Al5P4As (space group I-4), (100) surface, 8.7-Å-thick slab by PBEsol => electron affinity (EA) 4.73 eV
hafnium(IV) silicate (space group Cmmm), (010) surface, 9.8-Å-thick slab by r2SCANh => electron affinity (EA) 5.22 eV
BiSb3Se2Te4 (space group Pm), freestanding sheet, 1 ML by PBE+D3(BJ) (remark: doubtful) => electron affinity (EA) 4.10 eV
SnGe2O6 (space group C2/c), (001) surface, 10.6-Å-thick slab by LDA => electron affinity (EA) 6.31 eV